Simulation summary

We ran r2SCAN+rVV10 on a free-standing (011) film of 8 cation layers cut from polar orthorhombic (Pca21) ZrO2 (polar axis c, with 1 × (O replaced by N on the positive face and H⁺ added on the negative face) per 38 Å² cell) (remark: not checked against measurements; the bare film is only metastable) and found that its energy change from the bare film (per pair of charges put on the faces, taking up NH3 and giving off H2O, negative if favorable) is 0.436 eV. When a free-standing (001) slab of polar orthorhombic (Pca21) Hf₀.₅Zr₀.₅O₂ with 6 cation layers (polar axis c, Hf and Zr in alternate planes, with 2 × (O replaced by NH) on each face per 26 Å² cell, faces named by its polarization as cut) is calculated with HSE06 on r2SCAN+rVV10 geometries (remark: not checked against measurements; the film left that phase as it relaxed, and what it became depends on the search; rough, as the bare film leaves this phase), the energy change from the bare film (per O replaced by NH, taking up NH3 and giving off H2O, negative if favorable) is 0.993 eV.